DFT results

Within r2SCAN on HSE06 geometries, a vacancy of Al in alpha-Al2O3 (space group R-3c) (charge +1, spin 1, about C1 symmetry, nucleus: Al with 6 O at 1.84 to 2.01 Å, 1.87 Å from the atom with the most spin, mean of 2 alike) (remark: the state is in doubt) is found to have a quadrupole coupling eQVzz/h of ²⁷Al of -1.97 MHz and a net spin on the atom (in its Voronoi cell) of -0.005 electrons. Within DD-PBE0 on HSE06 geometries, Al on N's site in wurtzite AlN (space group P63mc) (charge -1, spin 1/2, about Cs symmetry, nucleus: Al with 3 N at 1.87 to 1.91 Å and 1 Al at 2.27 Å, 2.27 Å from the atom with the most spin, mean of 2 alike) is found to have a quadrupole coupling eQVzz/h of ²⁷Al of 2.65 MHz and a net spin on the atom (in its Voronoi cell) of 0.157 electrons.